DFT results

Sr4SiP4 (space group P42/nmc) by r2SCAN+rVV10 (remark: without LO-TO splitting) → highest phonon wavenumber at q = 0 (without LO–TO splitting) 424 1/cm
KGdGeS4 (space group P21) by r2SCAN+rVV10 (remark: without LO-TO splitting) → highest phonon wavenumber at q = 0 (without LO–TO splitting) 424 1/cm